{"formula": "GaAlP2", "sg": "R3m", "case": "neutral Ga vacancy, 28-atom cell, from the pure elements", "xc": "DFT (PBE)", "remark": "doubtful: it includes the strain energy of another functional's geometry", "energy of formation [eV]": 4.32}
{"formula": "cubic Be4NiSi", "sg": "F-43m", "xc": "DFT (PBEsol)", "remark": "doubtful", "electronic DOS in a window of about ±0.4 eV centered on the Fermi energy [states/eV per atom]": 0.239}
{"formula": "monoclinic Ga2AsI", "sg": "Cm", "xc": "DFT-LDA", "electronic DOS in a window of about ±0.4 eV centered on the Fermi energy [states/eV per atom]": 0.164}
{"formula": "triclinic YScGeSiO7", "sg": "P1", "xc": "DFT (PBE)", "volume per atom [Å³/atom]": 13.0}
{"formula": "tetragonal NaAu2", "sg": "I41/amd", "case": "Au(Na)^{0} defect, under -0.5% of biaxial strain in the (001) plane, 24-atom cell", "xc": "revPBE", "electronic DOS in a window of about ±0.4 eV centered on the Fermi energy [states/eV per atom]": 0.264}
{"formula": "monoclinic MgZnI4", "sg": "P2/m", "xc": "r2SCAN+rVV10", "electron effective mass [mₑ]": 0.52}
{"formula": "monoclinic CaZrCo4Si4", "sg": "C2/m", "case": "(010) facet, 7.6 Å film", "xc": "r2SCAN meta-GGA", "electronic DOS in a window of about ±0.2 eV centered on the Fermi energy [states/eV per atom]": 0.619}
{"formula": "orthorhombic Mo5B2Si", "sg": "Fmmm", "case": "Ga(Si) defect, 1 in 4", "xc": "DFT (PBEsol)", "substitution energy [eV]": 1.08}